Computed values

At the PET-MAD-S 1.6 (machine-learned potential) level, ordered Rb0.5Na0.5MgBi (P4mm, tetragonal) shows an elastic tensor component C44 of 7.23 GPa, a Poisson's ratio (Voigt–Reuss–Hill average) of 0.221, a longitudinal wave speed c_L in a polycrystal of 2.514 km s⁻¹, a speed of sound (shear waves, polycrystal) of 1.504 km s⁻¹ and a Debye temperature (elastic) of 153.5 K.